DFT results

[r2SCAN] Ir2 Sc3 Zn1 (No. 123), neutral Ir_Zn, 24-atom supercell, referenced to the pure elements: energy of formation = -1.21 eV
[rev-vdW-DF2] Al5 V4 (No. 139), (001) surface, 7.1 Å slab: WF = 4.58 eV
[PBEsol] Ge1 Ir1 Mg1 Ru1 (No. 216), (110) surface, 4.3 Å slab: electronic density of states near the Fermi level (within about 0.2 eV) = 1.397 states/eV per atom
[HSE06] Cu1 Rh4 Zr5 (No. 123), (110) surface, 4.6 Å slab: WF = 3.78 eV